Simulation summary

DFT (PBE) run on InScYN3 (space group Imm2), (100) surface, 5.0 Å film finished: avg. NN distance rNN = 2.220 Å, height difference between the highest and lowest nuclei in the film = 3.472 Å, minimum interatomic distance = 2.056 Å
DFT (PBE) run on Al2NiNb (space group I-4m2), (100) surface, 5.7 Å film finished: avg. NN distance rNN = 2.610 Å, height difference between the highest and lowest nuclei in the film = 3.982 Å, minimum interatomic distance = 2.566 Å
DFT (PBEsol) run on SnSi2CGe2 (space group Imm2), (100) surface, 7.2 Å film finished: avg. NN distance rNN = 2.178 Å, height difference between the highest and lowest nuclei in the film = 6.377 Å, minimum interatomic distance = 1.823 Å
DFT (PBEsol) run on ordered PbS0.25Se0.75 (space group P4/mmm), (110) surface, 9.1 Å film finished: avg. NN distance rNN = 2.927 Å, height difference between the highest and lowest nuclei in the film = 5.968 Å, minimum interatomic distance = 2.814 Å
DFT (PBE) run on HfZr2CN2 (space group Immm), (010) surface, 6.9 Å film finished: avg. NN distance rNN = 2.235 Å, height difference between the highest and lowest nuclei in the film = 4.691 Å, minimum interatomic distance = 2.180 Å
DFT (PBE) run on ordered Ga0.4Al0.6As (space group R3m), (11-20) surface, 8.1 Å film finished: avg. NN distance rNN = 2.463 Å, height difference between the highest and lowest nuclei in the film = 6.631 Å, minimum interatomic distance = 2.447 Å
DFT (PBE) run on zircon (ZrSiO4), (110) surface, 9.4 Å film finished: avg. NN distance rNN = 1.730 Å, height difference between the highest and lowest nuclei in the film = 8.963 Å, minimum interatomic distance = 1.632 Å
DFT (PBEsol) run on Hg3Li, (0001)-cut slab, about 7 Å thick, with Cu for the outermost Hg finished: avg. NN distance rNN = 2.531 Å, distance between the outermost atomic planes = 4.378 Å, distance from a substituted site to the nearest host atom in the film = 2.351 Å
DFT (PBE) run on Co2GaSn (space group P4/mmm), (110) surface, 6.4 Å film finished: avg. NN distance rNN = 2.541 Å, height difference between the highest and lowest nuclei in the film = 4.907 Å, minimum interatomic distance = 2.433 Å
DFT (PBEsol) run on AlGa2PAs2 (space group Imm2), (010) surface, 5.9 Å film finished: avg. NN distance rNN = 2.394 Å, height difference between the highest and lowest nuclei in the film = 4.431 Å, minimum interatomic distance = 2.370 Å
DFT (PBEsol) run on HgCdSTe (space group R3m), (11-20) surface, 4.4 Å film finished: avg. NN distance rNN = 2.532 Å, height difference between the highest and lowest nuclei in the film = 3.030 Å, minimum interatomic distance = 2.455 Å
DFT (PBE) run on WCoP (space group Pnma), (010) surface, 5.6 Å film finished: avg. NN distance rNN = 2.280 Å, height difference between the highest and lowest nuclei in the film = 4.205 Å, minimum interatomic distance = 2.195 Å
DFT (r2SCAN) run on sodium chloride, (001) surface, 5.6 Å film (remark: doubtful) finished: avg. NN distance rNN = 2.751 Å, minimum interatomic distance = 2.751 Å
DFT (PBEsol) run on indium, (001)-cut slab, about 7 Å thick, with Sn for the outermost In finished: avg. NN distance rNN = 3.042 Å, distance between the outermost atomic planes = 4.706 Å, distance from a substituted site to the nearest host atom in the film = 3.042 Å
DFT (PBE) run on Ga2CaGeTe (space group P63mc), (11-20) surface, 6.4 Å film finished: avg. NN distance rNN = 2.668 Å, height difference between the highest and lowest nuclei in the film = 4.778 Å, minimum interatomic distance = 2.392 Å
DFT (PBE) run on layered hexagonal AlN (space group P63/mmc), (0001) surface, 10.5 Å film finished: avg. NN distance rNN = 1.913 Å, height difference between the highest and lowest nuclei in the film = 8.451 Å, minimum interatomic distance = 1.912 Å
DFT (PBE) run on TaW2Mo2 (space group I4/mmm), (110) surface, 6.8 Å film finished: avg. NN distance rNN = 2.681 Å, height difference between the highest and lowest nuclei in the film = 4.580 Å, minimum interatomic distance = 2.652 Å
DFT (PBEsol) run on BaMn2P2, (101) film, about 7 Å thick, with As for the outermost P finished: avg. NN distance rNN = 2.453 Å, distance between the outermost atomic planes = 6.399 Å, distance from a substituted site to the nearest host atom in the film = 2.318 Å
DFT (PBEsol) run on lead carbonate, (010)-cut slab, about 8 Å thick, with Se for the outermost O finished: avg. NN distance rNN = 1.599 Å, distance between the outermost atomic planes = 8.533 Å, distance from a substituted site to the nearest host atom in the film = 1.887 Å
DFT (PBE) run on B19 MoIr (space group Pmma), (100) surface, 8.9 Å film finished: avg. NN distance rNN = 2.628 Å, height difference between the highest and lowest nuclei in the film = 6.583 Å, minimum interatomic distance = 2.618 Å
DFT (PBEsol) run on WMoGeSi3 (space group Amm2), (010) surface, 4.6 Å film finished: avg. NN distance rNN = 2.528 Å, height difference between the highest and lowest nuclei in the film = 2.936 Å, minimum interatomic distance = 2.493 Å
DFT (PBEsol) run on PtRh (space group R-3m), (11-20) surface, 6.8 Å film finished: avg. NN distance rNN = 2.610 Å, height difference between the highest and lowest nuclei in the film = 5.289 Å, minimum interatomic distance = 2.566 Å
DFT (PBEsol) run on silver, (111) surface, 9.4 Å film finished: avg. NN distance rNN = 2.847 Å, height difference between the highest and lowest nuclei in the film = 6.971 Å, minimum interatomic distance = 2.847 Å
DFT (PBEsol) run on BiSbSTe2 (space group Cm), (010) surface, 4.2 Å film finished: avg. NN distance rNN = 2.645 Å, height difference between the highest and lowest nuclei in the film = 4.329 Å, minimum interatomic distance = 2.403 Å
DFT (r2SCAN) run on sodium antimonite (space group C2/c), (001) surface, 6.6 Å film finished: avg. NN distance rNN = 2.049 Å, height difference between the highest and lowest nuclei in the film = 4.540 Å, minimum interatomic distance = 1.901 Å
DFT (PBEsol) run on B2 TiRu, (110) surface, 12.9 Å film finished: avg. NN distance rNN = 2.591 Å, height difference between the highest and lowest nuclei in the film = 10.82 Å, minimum interatomic distance = 2.500 Å
DFT (PBEsol) run on tetragonal tungsten disilicide, (110) surface, 13.6 Å film finished: avg. NN distance rNN = 2.544 Å, height difference between the highest and lowest nuclei in the film = 11.42 Å, minimum interatomic distance = 2.493 Å
DFT (PBEsol) run on GaCsSe3 (space group P21/c), (010) surface, 6.4 Å film finished: avg. NN distance rNN = 2.620 Å, height difference between the highest and lowest nuclei in the film = 4.567 Å, minimum interatomic distance = 2.377 Å
DFT (PBE) run on vacancy-ordered double perovskite Cs2PbCl6 (space group Fm-3m), (110) surface, 3.8 Å film finished: avg. NN distance rNN = 2.794 Å, height difference between the highest and lowest nuclei in the film = 3.601 Å, minimum interatomic distance = 2.589 Å
DFT (r2SCAN) run on Bi2OS2, sheet finished: avg. NN distance rNN = 2.380 Å, distance between the outermost atomic planes = 3.423 Å, unit cell dimension a = 4.237 Å, b = 10.37 Å, mean separation ⟨d⟩ between bismuth and its 3 closest neighbors = 2.452 Å
rev-vdW-DF2 run on stannous sulfate (space group Pnma), free-standing 2D crystal, 1 layer finished: avg. NN distance rNN = 1.605 Å, distance between the outermost atomic planes = 4.988 Å, unit cell dimension a = 5.401 Å, b = 7.615 Å
DFT (PBE) run on In2Ni (space group I4/mcm), (101) surface, 4.2 Å film finished: avg. NN distance rNN = 2.640 Å, height difference between the highest and lowest nuclei in the film = 2.445 Å, minimum interatomic distance = 2.558 Å